Simulation summary

DFT (LDA) gives rhombohedral ordered In$_{0.5}$Al$_{0.5}$Sb (R3m) a Θ$_D$ (elastic) of 241.1 K.
DFT-r2SCAN predicts that tetragonal ordered K$_{0.5}$Rb$_{0.5}$H (P4/mmm) has a Θ$_D$ (elastic) of 255.2 K.
DFT-PBE predicts that orthorhombic Al1 Ga1 In1 Sb3 (Imm2) (remark: doubtful) has a Θ$_D$ (elastic) of 227.0 K.
DFT-PBEsol gives tetragonal C1 Ge1 Pb2 (P$\bar{4}$m2) a Θ$_D$ (elastic) of 144.2 K.